- CrMoN2 (space group P-3m1): DFT-PBE (remark: doubtful) V/N 9 A^3/atom
- ZrTaSi2 (space group Pmm2): PET-MAD-S 1.6 (machine-learned potential) (remark: doubtful: it relaxed to a cell whose proportions differ from the given one's by over 8%) Voigt–Reuss–Hill shear modulus 59.22 GPa, Young's modulus (Voigt–Reuss–Hill average) 155.1 GPa
- Ti2TaWN4 (space group P3m1): SCAN density of states N(E) averaged over approximately E_F ± 0.2 eV 0.389 states/eV per atom
- TaNbAsP (space group Imm2), at 7.5 GPa: rSCAN theoretical band-gap energy 0.0 eV
- WMoO6, sheet, +0.5% uniaxial strain along a shortest lattice vector: rev-vdW-DF2 m_e* 0.47 m_e
- rock-salt NaI: GW (G0W0 from PBE) theoretical E_g^dir 5.481 eV [experiment: band gap = 5.8 eV]
- Cd3BiPAs2 (space group P-6m2): PBE+D3 density of states N(E) averaged over approximately E_F ± 0.2 eV 0.197 states/eV per atom
- HfPtS2Se2 (space group P3m1): GLLB-SC hole effective mass (harmonic mean over directions) 1.359 m_e
- Co2PBr (space group P3m1): rev-vdW-DF2 theoretical density 5.255 g/cm³, mean nearest-neighbor separation 2.227 angstrom, lattice parameter a 3.499 angstrom, lattice constant c 6.816 angstrom, mean first-shell distance ⟨R⟩ for the Co site 2.152 angstrom
- ZnAl2 (space group P-3m1), -3% biaxial strain in the (0001) plane: DFT-PBE (remark: doubtful: the k-mesh, or the interpolation on it, may be too coarse; without LO-TO splitting) ω_max(Γ) 258 cm^-1
- Li2Mg4CoAu (space group R-3m), +2.4% uniaxial strain along [0001]: MACE-MPA-0 (machine-learned potential) V/N 17 A^3/atom
- zinc-blende GaAs (space group F-43m): PET-OMat-S (machine-learned potential) ΔH_f -0.3 eV per atom [experiment: formation enthalpy = -17 kcal/mol (298 K)]
- PbMg5S3Se3 (space group Cm): DFT-PBEsol (remark: doubtful) hole effective mass (harmonic mean over directions) 1.136 m_e
- Si2GeN4 (space group P2_1/m), -2% uniaxial strain along [100]: DFT-PBE hole effective mass (harmonic mean over directions) 1.068 m_e
- LiPSe2 (space group Cc): WC ΔH_f -0.6 eV per atom
- Ba3SrCo4O12 (space group Pm), spins ferromagnetic: DFT (r2SCAN) density of states N(E) averaged over approximately E_F ± 0.4 eV 0.370 states/eV per atom, DOS spin polarization near E_F -93.59 %, highest spin moment of any atom 0.829 Bohr magnetons